Computed values

Within DFT-r2SCAN, SrV3NSe4 [C2/m] is found to have an atomic volume of 20.4 Å³ per atom. Co6Rh4Pd9Sn [P4/mmm] was studied in DFT-r2SCAN, where its atomic volume equals 13.9 Å³ per atom. Within r²SCAN+U, La2 Ni1 O5 [Cc] is found to have an atomic volume of 12.9 Å³ per atom. Within r²SCAN+rVV10, SbTe2IO12 [P-1] is found to have an atomic volume of 11.4 Å³ per atom.